thallium lanthanum telluride (TlLaTe<sub>2</sub>) in P4/mmm
functional: r2SCAN+rVV10
total magnetic moment per atom: 0.00 μB per atom

intermetallic UGa<sub>2</sub> in P6/mmm
functional: r2SCAN
total magnetic moment per atom: 0.00 μB per atom
experimental value: saturation moment per atom = 0.903 μB (AlB2 type, single crystal, 4.2 K)